Simulation summary

## MgSiO3 [R3c]
rSCAN results
mh* (harmonic average over directions): 1.782 m_0

## monoclinic CuInBr4 [C2/m], at a pressure of 0.5 GPa
PBE+D3(BJ) results
remark: doubtful
mh* (harmonic average over directions): 1.874 m_0

## monoclinic WMo3S6Se2 [Cm]
r²SCAN+D3(BJ) results
mh* (harmonic average over directions): 0.779 m_0

## CdZnNb2O7 [C2]
GGA-PBEsol results
remark: doubtful
mh* (harmonic average over directions): 2.872 m_0

## monoclinic AlInGa4P4As2 [Cm]
r²SCAN results
mh* (harmonic average over directions): 0.243 m_0

## YScO3 [R3c]
GGA-PBEsol results
remark: doubtful
mh* (harmonic average over directions): 1.711 m_0

## tetragonal CaCdBe6S8 [P-42m]
rSCAN results
mh* (harmonic average over directions): 0.963 m_0

## trigonal MgZn2O3 [P3m1], at a pressure of 4 GPa
r²SCAN results
mh* (harmonic average over directions): 0.746 m_0

## rhombohedral MgZn4S3Se2 [R3m]
GGA-PBEsol results
mh* (harmonic average over directions): 0.355 m_0

## orthorhombic Al2AsSb [Pmn2_1], uniaxial strain ∥ [010]: -1.5%
GGA-PBE results
mh* (harmonic average over directions): 0.325 m_0

## rhombohedral InGaO3 [R32], biaxial ε∥ = +1.2%, (0001) plane
RPBE results
remark: doubtful
mh* (harmonic average over directions): 1.721 m_0

## PbCl2-type SnCl2, +4.5% equibiaxial strain in (100), other strain components zero
GLLB-SC results
mh* (harmonic average over directions): 1.400 m_0

## tetragonal CSiO4 [I4_1md], uniaxial strain ∥ [110]: +1.2%
r²SCAN results
mh* (harmonic average over directions): 2.175 m_0
energy difference ΔE with respect to the unstrained lattice: 0.381 meV atom⁻¹
axial stress under uniaxial loading (tensile positive): 1.287 GPa

## trigonal Zr3Si5C8 [P3m1], uniaxial strain ∥ [0001]: +2%
RPBE results
mh* (harmonic average over directions): 0.372 m_0

## tetragonal Ge2SiN4 [I-42d]
GGA-PBEsol results
remark: doubtful
mh* (harmonic average over directions): 1.415 m_0

## monoclinic SnGe2Si3N8 [C2], biaxial ε∥ = -1%, (001) plane
GGA-PBEsol results
remark: doubtful
mh* (harmonic average over directions): 1.299 m_0

## monoclinic Sn2Pt2S7Se [Cm], uniaxial strain ∥ [100]: -3%
PBE+D3(BJ) results
mh* (harmonic average over directions): 0.507 m_0
energy difference ΔE with respect to the unstrained lattice: 1.499 meV atom⁻¹
axial stress under uniaxial loading (tensile positive): -0.697 GPa

## trigonal Sn2PtS5Se [P3m1], uniaxial strain ∥ [0001]: -1%
DFT-LDA results
remark: doubtful: the gap is so narrow that the bands may be inverted
mh* (harmonic average over directions): 0.910 m_0

## monoclinic Ba2SrTi3O9 [Pm]
GGA-PBEsol results
remark: doubtful
mh* (harmonic average over directions): 1.243 m_0

## Bi2FeAlO6 [R3]
GGA-PBE results
remark: doubtful
mh* (harmonic average over directions): 4.528 m_0

## zinc-blende ZnO, [001]–[110] shear strain: +3.6%
GGA-PBEsol results
mh* (harmonic average over directions): 0.367 m_0
energy difference ΔE with respect to the unstrained lattice: 3.066 meV atom⁻¹
τ_shear: 2.300 GPa
expt.: unstrained ZnO (wurtzite, P63mc): hole mass 0.59 m_e (single value)

## tetragonal CaTiO3 [P4mm], lattice fixed to that of PbTiO3
GLLB-SC results
remark: doubtful
mh* (harmonic average over directions): 1.774 m_0

## trigonal YInGa2O6 [P-3m1]
LDA (VWN) results
mh* (harmonic average over directions): 1.953 m_0

## orthorhombic GeCP2H5I3 [Amm2]
r²SCAN results
mh* (harmonic average over directions): 0.838 m_0

## tetragonal CaSrSn2O6 [P4/mmm]
GGA-PBE results
remark: doubtful
mh* (harmonic average over directions): 1.041 m_0

## cubic CsTlCl3 [Fm-3m]
GGA-PBEsol results
mh* (harmonic average over directions): 0.576 m_0

## orthorhombic Ca2BiNbO6 [Pmm2]
rVV10 results
remark: doubtful
mh* (harmonic average over directions): 1.224 m_0

## trigonal K2Pb2PSb [P3m1]
GGA-PBE results
mh* (harmonic average over directions): 0.238 m_0
Hill shear modulus: 10.92 GPa
Young's modulus (Voigt–Reuss–Hill average): 27.51 GPa
C11: 38.29 GPa
C12: 12.30 GPa

## monoclinic HfCl4 [P2/c], ε = +1% along [001], all other strain components zero
GLLB-SC results
remark: doubtful
mh* (harmonic average over directions): 1.872 m_0

## Mo2S3Se [P-3m1], +2% biaxial strain in the (0001) plane
GFN1-xTB (tight binding) results
remark: doubtful: it relaxed to a cell whose proportions differ from the given one's by over 8%
mh* (harmonic average over directions): 1.124 m_0
energy difference ΔE with respect to the unstrained lattice: 7.951 meV atom⁻¹
avg. in-plane stress (+ = tension): 3.358 GPa

## tetragonal CsNaHI [P4mm]
revPBE results
remark: doubtful
mh* (harmonic average over directions): 2.454 m_0

## rhombohedral LiBiO2 [R-3m]
GGA-PBEsol results
mh* (harmonic average over directions): 1.139 m_0